We ran PBEsol on W4Mo2C3Si3 (space group P3m1) and found that its bulk modulus is 294 GPa.
We ran r2SCAN on cubic ZnTe (+2.25% biaxial strain in the (111) plane) and found that its lattice constant a is 6.180 Å, its density is 5.435 g/cm³, its mean distance to the nearest neighbour is 2.650 Å, its shortest distance from Te to its first shell of neighbours is 2.650 Å, its longest distance from Te to its first shell of neighbours is 2.685 Å and its strain normal to the (111) plane is -1.217 %. Measurements on unstrained ZnTe (F-43m) find a = 6.104 Å (300 K) and a density of 5.6 g/cm³.
We ran r2SCAN on VP (space group No. 187) and found that its lattice constant a is 3.121 Å, its lattice constant c is 3.141 Å, its density is 5.131 g/cm³, its mean distance to the nearest neighbour is 2.391 Å and its mean distance from V to its 6 nearest neighbours is 2.391 Å. Measurements on VP (NiAs type, P63/mmc) find a density of 4.7 g/cm³ (298 K).
We ran r2SCAN on BaSrNF (space group R3m) (remark: doubtful) and found that its mean electron mass is 0.38 electron masses.
We ran LDA on In3GaTeS3 (space group No. 6) (remark: doubtful: it relaxed to a cell whose proportions differ from the given one's by over 8%) and found that its energy of formation is -0.49 eV per atom.
When YSnN2 (space group R-3m) is calculated with optB88-vdW, the energy of formation is -0.66 eV per atom.
When NaSrAlF6 (space group P312) is calculated with PET-MAD-S 1.6 (machine-learned potential), the energy of formation is -3.84 eV per atom.
When Ba2VSbO6 (space group No. 225) is calculated with SCAN, the spin polarisation near the Fermi level is 100 % and the largest spin moment on one atom is 1.876 μB.
We ran PBEsol on TaTiSi2 (space group Pmn21) (on the lattice of ZrTiSi2) and found that its electron-phonon coupling constant λ is 0.452 and its electrons' mean free path at 300 K is 4.688 nm.
We ran LDA on K2SnNbO6 (space group Fm-3m) and found that its volume is 12.7 Å³ per atom.
We ran TASK on AgInSSe (space group No. 9) and found that its mean electron mass is 0.16 electron masses.
We ran r2SCAN on Cd6Te5Se (space group No. 157) and found that its volume is 34.1 Å³ per atom.
We ran PBEsol on SnHg3ZnS5 (space group R3m) (remark: doubtful: the gap is so narrow that the bands may be crossed or inverted) and found that its calculated smallest direct gap is 0.066 eV.
When BaRh2Sn (space group R-3m) (-0.75% uniaxial strain along [0001]) is calculated with r2SCAN+SOC, the calculated band gap is 0.00 eV.
We ran HSE03 on Tl2BaPtO4 (space group No. 119) (remark: without LO-TO splitting) and found that its top optical phonon is 653 cm⁻¹.
We ran PBEsol on TiPtSi (space group No. 216) (at 6 GPa) and found that its calculated band gap is 0.91 eV.